Calculated properties

At the DFT-PBE level, a P substitutional on Si in zinc-blende SiGe [F-43m, No. 216] (on 1 of 16 sublattice sites) (remark: doubtful) shows a substitution energy of 0.56 eV.

At the DFT-PBEsol level, a Mn substitutional on Fe in LiFeP [P4/nmm, No. 129] (on 1 of 8 sublattice sites) shows a substitution energy of 0.30 eV.

At the MACE-MPA-0+D3(BJ) (machine-learned potential) level, In substituting for Zn in SnZnTe2 [R3m] (1 in 7) shows a substitution energy of 0.07 eV.

According to DFT (r2SCAN), a Ga substitutional on B in hexagonal HfB2 (on 1 of 16 sublattice sites) (remark: doubtful) has a substitution energy of 3.23 eV.

According to DFT (r2SCAN), a P substitutional on O in TiO2 [P3121, No. 152] (on 1 of 18 sublattice sites) has a substitution energy of 5.78 eV.

At the PBE+D4 level, Bi substituting for Se in Li4BaSe2I2 [P4/mmm] (1 in 8) (remark: doubtful: it includes the strain energy of another functional's geometry) shows a substitution energy of 3.43 eV.

According to PBE+D3(BJ), a Br substitutional on S in molybdenite (MoS2) [P63/mmc, No. 194] (doped at 1 in 16, biaxially strained by +0.75% in the (0001) plane) has a substitution energy of 1.52 eV.

According to DFT-PBE, a Cd substitutional on In in Ni3InBi [P-6m2, No. 187] (on 1 of 6 sublattice sites) has a substitution energy of 0.57 eV.

According to MACE-MPA-0 (machine-learned potential), a W substitutional on Hf in HfTiSi4 [F222, No. 22] (on 1 of 6 sublattice sites) has a substitution energy of 0.16 eV.

According to DFT-PBEsol, an Al substitutional on Si (site 2 of 4) in GeSi2C2Sn [P3m1, No. 156] (on 1 of 12 sublattice sites) has a substitution energy of 0.11 eV.

At the DFT (r2SCAN) level, Ti substituting for Sc (site 1 of 3) in Sc5AlN6 [C2/m] (1 in 10) shows a substitution energy of 0.33 eV.

At the DFT-PBE level, a Pb substitutional on Ag in tetragonal AgInSe2 (on 1 of 8 sublattice sites) shows a substitution energy of 0.46 eV.

According to RPBE, P substituting for O (site 2 of 4) in BaSr2Hf3O9 [P4/mmm] (1 in 18) (remark: doubtful: it includes the strain energy of another functional's geometry) has a substitution energy of 6.62 eV.

At the AM05 level, a Cl substitutional on S in zinc-blende CdS [F-43m, No. 216] (on 1 of 16 sublattice sites) shows a substitution energy of 0.57 eV.

At the PET-OMAD-S (machine-learned potential) level, a Ti substitutional on Al in BaAlSiH [P3m1, No. 156] (1 in every 9, with +0.5% equibiaxial strain parallel to (0001) in the ordered crystal's frame) shows a substitution energy of 0.90 eV.

At the r2SCAN+rVV10+SOC level, La substituting for Ba in BaSrIn2O5 [Cc] (1 in 4) (remark: doubtful: it includes the strain energy of another functional's geometry) shows a substitution energy of -0.81 eV.

According to DFT (r2SCAN), an Al substitutional on Zn in CaZn2As2 [P-3m1, No. 164] (on 1 of 12 sublattice sites) has a substitution energy of 0.57 eV.

According to DFT (LDA), a Si substitutional on Ga (site 2 of 2) in In3Ga2Al3N8 [P3m1, No. 156] (on 1 of 6 sublattice sites) (remark: doubtful: it includes the strain energy of another functional's geometry) has a substitution energy of -0.51 eV.

According to SevenNet-0+D3(BJ) (machine-learned potential), an I substitutional on Te (3-fold site) in Sb4Se3Te3 [P-1, No. 2] (on 1 of 9 sublattice sites) has a substitution energy of -0.64 eV.

At the DFT-PBE level, La substituting for Sr in SrCaTi2O6 [I-42m] (1 in 4) shows a substitution energy of -1.08 eV.

At the LAK level, a Zn substitutional on Ge in W2GeSi3 [P2/m, No. 10] (on 1 of 4 sublattice sites) (remark: doubtful: it includes the strain energy of another functional's geometry) shows a substitution energy of 0.17 eV.

At the DFT-PBE level, Mn substituting for Sc in Sc4InN5 [I4/m] (1 in 12) shows a substitution energy of 4.21 eV.

According to DFT (r2SCAN), In substituting for Pb in rock-salt PbTe [Fm-3m] (1 in 16) (remark: doubtful: it includes the strain energy of another functional's geometry) has a substitution energy of 0.57 eV.

At the DFT-PBE level, a S substitutional on N in w-BN (on 1 of 18 sublattice sites) (remark: doubtful: it includes the strain energy of another functional's geometry) shows a substitution energy of 8.31 eV.

At the AM05 level, a B substitutional on C in TiTaC2 [R-3m, No. 166] (on 1 of 14 sublattice sites) (remark: doubtful: it includes the strain energy of another functional's geometry) shows a substitution energy of 0.46 eV.

At the rSCAN level, Mg substituting for Al in Ga3AlN4 [P3m1] (1 in 4) (remark: doubtful: it includes the strain energy of another functional's geometry) shows a substitution energy of 3.26 eV.

According to revPBE+D3(BJ), Hg substituting for Ga (next to 1 Ga and 3 Se) in InGa3Te2Se2 [P3m1] (1 in 12) (remark: doubtful: it includes the strain energy of another functional's geometry) has a substitution energy of 0.90 eV.

According to PET-OMat-S (machine-learned potential), a Ge substitutional on Ga in GaAs [P3m1, No. 156] (on 1 of 18 sublattice sites) has a substitution energy of 0.93 eV.

At the DFT (LDA) level, Bi substituting for Se in Pb3S2Se [P-3m1] (1 in 4) (remark: doubtful) shows a substitution energy of 2.04 eV.

At the rVV10 level, a Se substitutional on I (site 1 of 5) in Pb3BrI5 [P3m1, No. 156] (on 1 of 20 sublattice sites) shows a substitution energy of 1.97 eV.

At the DFT (r2SCAN) level, an Al substitutional on Si in TaSi2 [P3212, No. 153] (on 1 of 18 sublattice sites) shows a substitution energy of 0.03 eV.

At the DFT-PBE level, a Zr substitutional on W (next to 6 Ge and 4 Si) in WSiGe [Pmmn, No. 59] (on 1 of 8 sublattice sites) shows a substitution energy of -0.92 eV.